- CuS2 [R-3m], neutral S-on-Cu antisite, 24-atom cell: DFT-PBEsol density of states within about 0.4 eV of the Fermi level 0.359 states/eV per atom
- tetragonal Sr5BiAs2 [I4/mcm]: DFT-HSE06 density of states within about 0.4 eV of the Fermi level 0.272 states/eV per atom
- hexagonal AlB2 [P6/mmm], fluorine-for-boron substitution, sublattice concentration 1/36: DFT (LDA) density of states within about 0.4 eV of the Fermi level 0.126 states/eV per atom
- rhombohedral Sc4PtAu2Zn [R-3m]: OFR2 density of states within about 0.4 eV of the Fermi level 0.679 states/eV per atom
- monoclinic Ru5Rh7 [P2/m], neutral rhodium monovacancy (next to 10 Rh and 2 Ru), cell size N_atoms = 24: vdW-DF density of states within about 0.4 eV of the Fermi level 1.169 states/eV per atom
- tetragonal ScV3Ru4 [P4/mmm], manganese-for-vanadium substitution (site 2 of 3), sublattice concentration 1/12: DFT-r2SCAN density of states within about 0.4 eV of the Fermi level 0.839 states/eV per atom, spin polarisation near the Fermi level 32.36 %, net spin moment of the cell 8.13 μB, largest spin moment on one atom 4.045 μB
- tetragonal Sr6NbO8 [I4/mmm], nitrogen-for-oxygen substitution (6-fold site), sublattice concentration 1/16: r²SCAN+D3(BJ) density of states within about 0.4 eV of the Fermi level 0.411 states/eV per atom
- tetragonal LaRuGe3 [I4mm], neutral lanthanum monovacancy, cell size N_atoms = 25: DFT-r2SCAN density of states within about 0.4 eV of the Fermi level 0.465 states/eV per atom